LiGdP4O12 (C2/c, no. 15)
functional: r²SCAN
n(O 2p) per atom summed over filled states: 5.0
centre of gravity of the occupied O 2p states with respect to the top of the valence band: -2.54 eV